At the DFT (r2SCAN) level, diffusion of the pair of substitutional Ag and a vacancy on Si sites along the (211) twin boundary in C11b MoSi2 (remark: not checked against measurements; may be too low, as the bulk's cell is small) shows an E_seg relative to the same defect in bulk MoSi₂ (negative = bound) of -3.53 eV.
According to DFT (r2SCAN), diffusion of the Si self-interstitial along the coincidence interface of tetragonal MoSi2(110) with TiN(001) (matched at 6:12 surface cells, rotated by 1.7°, TiN strained by 2.7% and -3.8%) (remark: this method missed its lab check; an idealized interface) has an E_seg relative to the same defect in bulk MoSi₂ (negative = bound) of -3.69 eV.